Calculated properties

## cubic MgCuP in #216
r2SCAN+D4 results
mh* (harmonic average over directions): 0.271 mₑ